formula, case, method, remark, ¹⁷O C_Q [MHz], quadrupolar asymmetry
low-density a-InGaZnO4 model with ρ = 5.24 g·cm⁻³, "O atom (bonded to 1 In, 1 Ga and 1 Zn; 3.04 Å from the defect) at an O vacancy (charge +2; the missing O was bonded to 1 In, 1 Ga and 1 Zn; nearest metals In at 2.2 Å, Zn at 2.2 Å, Ga at 2.8 Å, Zn at 3.1 Å and In at 3.5 Å)", r²SCAN, such values missed their lab check; a learned potential made the glass; includes a lasting rearrangement of the glass, 5.15, 0.58